{"compound": "amorphous SiO2 with 4.1 OH/nm²", "system": "band of the N-C stretch of CH3 bonded to N (mixed with the N-C stretch of CH2 bonded to C and N; one mode per cell) at the reacting site before the step O-H* + (O)2Hf(NEtMe)2* → (O)3Hf(NEtMe)* + HNEtMe (earlier: Hf(NEtMe)4 binds at O-H and loses NEtMe as HNEtMe, then the grafted group loses NEtMe as HNEtMe to another O-H), 1.5 nm² supercell", "method": "DFT-PBEsol", "remark": "such values missed their lab check in r2SCAN+rVV10; one small patch, and a learned potential made the glass", "harmonic vibrational frequency [cm^-1]": 1158}